Calculated properties

## Mg at the Σ9 (221)[1-10] symmetric tilt grain boundary in fcc Ir, 1.13 solute atoms per nm²
RPBE results
remark: the same calculation in r2SCAN missed its lab check
strongest-binding-site segregation energy, relative to the most stable site in bulk Ir (negative if bound): -0.21 eV